Computed values

AgCuMg4Ru2 (No. 123), 2 + 2 superlattice by DFT-HSE06 -> volume 16 Å³ per atom